Task: estimate the rev-vdW-DF2 result for the reaction SiI3CH3* → SiI2CH3* + I* on Si-terminated C54-TiSi2(111).
Answer: Si-I distance in the transition state (breaking bond) 2.61 Å, magnitude of the transition state's imaginary frequency (rigid slab) 38 cm-1, net Bader charge on the adsorbate in the transition state -0.11 e and zero-point correction to the forward barrier -0.02 eV

Q: What does rev-vdW-DF2 give for the reaction SiF3I* → SiF3* + I* on Ru/Si-terminated CsCl-type RuSi(110)?
A: The Si-I distance in the transition state (breaking bond) is 2.64 Å, the magnitude of the transition state's imaginary frequency (rigid slab) is 89 cm-1, the net Bader charge on the adsorbate in the transition state is -0.16 e and the zero-point correction to the forward barrier is -0.02 eV.